{"formula": "orthorhombic Ta3GaC", "sg": "Cmcm", "xc": "r²SCAN", "net moment [μB/atom]": 0.0}
{"formula": "rhombohedral barium manganate(V) (Ba3Mn2O8)", "sg": "R-3m", "xc": "r2SCAN+U", "bulk modulus [GPa]": 79}
{"formula": "orthorhombic RuIrO4", "sg": "Cmmm", "xc": "r²SCAN", "energy of formation [eV/atom]": -1.1}
{"formula": "matlockite lead chlorofluoride", "xc": "r²SCAN", "shear modulus [GPa]": 21, "Young's modulus [GPa]": 56}
{"formula": "Ga2AlN3", "sg": "Imm2", "xc": "r2SCAN with the gap of HSE06, with independent particles", "highest principal refractive index at 532 nm": 2.22}
{"formula": "Ni2GeO4", "sg": "Fd-3m", "case": "temperature: 300, grain: 50", "xc": "Boltzmann equation in PBEsol", "remark": "without scattering by spins", "mean lattice thermal conductivity at 300 K by the Boltzmann equation in PBEsol [W/(m K)]": 31.29, "lattice thermal conductivity in its worst direction at 300 K by the Boltzmann equation in PBEsol [W/(m K)]": 31.29, "ratio of the best direction's lattice thermal conductivity to the worst's at 300 K by the Boltzmann equation in PBEsol": 1.00, "mean lattice thermal conductivity in grains of 50 nm at 300 K by the Boltzmann equation in PBEsol [W/(m K)]": 10.80}
{"formula": "orthorhombic Hg2BeTe3 (010) surface", "sg": "Imm2", "xc": "r²SCAN", "surface energy [J/m2]": 0.2}
{"formula": "LaAgOTe", "sg": "P4/nmm", "xc": "r2SCAN's bands fitted to HSE06's (with spin-orbit coupling)", "band gap of the bands used, in HSE06 with spin-orbit coupling [eV]": 2.14}
{"formula": "rhombohedral BiAsTeSe2", "sg": "R3m", "xc": "HSE06+D3", "energy of formation [eV/atom]": -0.2}
{"formula": "triclinic SrZnCr(PO4)2", "sg": "P-1", "xc": "r2SCAN+U", "energy of formation [eV/atom]": -2.6}
{"formula": "delta-AuSn", "sg": "P63/mmc", "case": "(10-11) surface", "xc": "r²SCAN", "surface energy [J/m2]": 0.7}
{"formula": "PaIn", "sg": "P4/mmm", "xc": "DFT-LDA", "net moment [μB/atom]": 0.0}